First-principles data

crystal, space group, case, functional, remark, surface energy [J m-2]
rhombohedral Sc4RhAu2Ag(11-20) surface, "R-3m, No. 166", 11.8-Å-thick slab, HSE, doubtful: it includes the strain energy of another functional's geometry, 1.21
BaMoO4, P21/m, "(001) surface, 22.4 Å film", r²SCAN, -, 0.32
orthorhombic IrRh(1 1 0) surface, "Pmmn, No. 59", 11.0-Å-thick slab, HSE, doubtful: it includes the strain energy of another functional's geometry, 2.55
orthorhombic Zr2CrN3(0 1 0) surface, "Immm, No. 71", 9.0-Å-thick slab, MACE-MPA-0 (machine-learned potential), -, 1.31
CaPtAl4, Cmcm, "(110) surface, 4.0 Å film", GGA-PBEsol, -, 1.36
monoclinic Mg4Y3Cu2(1 0 0) surface, "C2/m, No. 12", 7.7-Å-thick slab, MS1, doubtful: it includes the strain energy of another functional's geometry, 0.94
rhombohedral CoNiAl6(11-20) surface, "R3m, No. 160", 6.9-Å-thick slab, MACE-MPA-0 (machine-learned potential), -, 1.16
triclinic NaPSe3(1 0 0) surface, "P-1, No. 2", 5.9-Å-thick slab, SG4, doubtful: it includes the strain energy of another functional's geometry, 0.10
cubic Fr2ScInCl6(1 1 0) surface, "Fm-3m, No. 225", 7.7-Å-thick slab, PET-MAD-S 1.6 (machine-learned potential), -, 0.14
hexagonal MgScNi(10-10) surface, "P-62m, No. 189", 6.1-Å-thick slab, GGA-PBEsol, -, 1.37
rhombohedral Ba8Sr6Ir(11-20) surface, "R-3, No. 148", 11.4-Å-thick slab, r²SCAN+D3(BJ)-ATM, -, 0.41
rhombohedral NaLi4NBr2(11-20) surface, "R-3m, No. 166", 9.5-Å-thick slab, GGA-PBEsol, -, 0.34
PdNiIn3, P-3m1, "(10-10) surface, 3.8 Å film", DFT-LDA, doubtful: it includes the strain energy of another functional's geometry, 1.55
orthorhombic ordered CdS0.5Te0.5(0 1 0) surface, "Pmc21, No. 26", 7.5-Å-thick slab, SevenNet-0+D3(BJ) (machine-learned potential), -, 0.34
cubic CaZrF6(0 0 1) surface, -, 4.3-Å-thick slab, N12, doubtful: it includes the strain energy of another functional's geometry, 0.35
orthorhombic AuAg4Sn(0 1 0) surface, "Amm2, No. 38", 9.2-Å-thick slab, AM05, doubtful: it includes the strain energy of another functional's geometry, 1.08